Computed values

Calculations on a surface Zn atom (bonded to 3 O, and to Cl of the adsorbate; 0.1 Å below the adsorbate-free surface's top heavy atom) beside the adsorbed product of the step TiCl3* → TiCl2* + Cl* (earlier: TiCl4 dissociates at its bond to Cl) on bare wurtzite ZnO(10-10) (coverage 0.75 per nm²) with HSE06 ΔSCF on r²SCAN+rVV10 geometries (remark: its lab check passed, but had no case like this; the product may have lower forms) yield a Zn 2p3/2 CLS relative to the substrate component of 1.02 eV.